Calculated properties

Q: What does r2SCAN give for RuCo2Ni2RhAl6 [Pmm2]?
A: The D(E) averaged from about 0.4 eV below to about 0.4 eV above EF is 0.300 states/eV per atom, the spin polarisation near the Fermi level is 13.37 %, the G_VRH is 112.2 GPa, the Hill-averaged Young's modulus is 281.1 GPa, the maximum local spin moment is 0.976 μB and the energy of mixing ΔE_mix (reference states: RuCo2Ni3Al6 and RuCo2Rh3Al6, both in space group Pmm2) is 1.377 meV atom⁻¹.

Q: What does HSE06 give for Mg substituting for Zn (12-fold site) in YPd4Zn8 [C2/m] (1 in 16)?
A: The D(E) averaged from about 0.4 eV below to about 0.4 eV above EF is 0.369 states/eV per atom.

Task: estimate the HISS result for the (100) surface of LiCl2 [P-1] (10.5 Å film).
Answer: valence band maximum below the vacuum level 8.68 eV

Task: estimate the vdW-DF3-opt2 result for cadmium on the copper site in CuIrMg2O6 [R3] (1 out of 4) (remark: doubtful: it includes the strain energy of another functional's geometry).
Answer: substitutional energy -0.43 eV